Computed values

When Ru2CuNi (Pmmm) (+3% biaxial strain in the (001) plane) is calculated with PBE, the V/N is 13.0 Å³/atom.
When ScInN2 (R-3m) (+1.5% uniaxial strain along [0001]) is calculated with PBEsol, the harmonic mean of the directional hole effective masses is 0.417 mₑ, the strain energy per atom is 2.659 meV atom⁻¹ and the applied uniaxial stress (σ > 0 for tension) is 4.734 GPa.
When MgCd2Zn2S5 (#160) is calculated with optB88-vdW, the harmonic mean of the directional hole effective masses is 0.486 mₑ.
We ran CHGNet 0.3.0 (machine-learned potential) on Ta4MnS8 (#194) ((0001) plane strained biaxially by -1.2%) and found that its V/N is 18.7 Å³/atom.